First-principles data

* h-BN (space group P63/mmc), C on B's site next to C on N's site, at the measured lattice, charge +1, C2v symmetry: DFT-HSE06 mean distance from C to 2 N neighbours (for the defect's C nearest to N) 1.364 Å, bond length C-C (at the defect) 1.432 Å
* SiO2 (amorphous, Si-CH3 surface density 4.1/nm²), reaction Ru(tmm)(CO)3 → Ru(tmm)(CO)2* + CO (Ru(tmm)(CO)3 = tricarbonyl(trimethylenemethane)ruthenium), lateral cell area 1.45 nm², under 10 Pa of gas: transition-state theory on HSE06-D3(BJ)//r2SCAN+rVV10 (remark: r2SCAN+rVV10 missed its lab check on sticking probabilities; may include the release of crowding strain; one patch of a glass that a learned potential made; the saddle may be that of another motion; the slab may have a lower form) log10 of the net rate per site in s⁻¹, ignoring competing reactions (150 °C) -12.9, log10 of the net rate per site in s⁻¹, ignoring competing reactions (250 °C) -10.1, log10 of the net rate per site in s⁻¹, ignoring competing reactions (350 °C) -8.1, log10 of the net rate per site in s⁻¹, ignoring competing reactions (450 °C) -6.7
* formation of [Cu(C2O4)(H2O)]⁻ from aqueous [Cu(C2HO4)(H2O)2] with release of H2O and H⁺, ligand, in any protonation state: oxalate: ωB97M-V/SMD//B3LYP-D4 with 12 explicit outer waters (remark: this method missed its lab check; the method's mean absolute error on like measurements is 1.6 log units) pKa at 25 °C 2.5, standard Gibbs energy of reaction at 25 °C 14.1 kJ/mol
* a free-standing (001) film of 2 cation layers cut from non-polar orthorhombic (Pbcn) ZrO2, indexed on a 5.0 × 5.6 × 5.2 Å cell, bare: r2SCAN+rVV10 (remark: not checked against measurements; the Pbcn crystal isn't quite a minimum; the film left that phase as it relaxed, and what it became depends on the search) mean bond length in cation layer 1 (counted from the surface, mean of both faces) 2.048 Å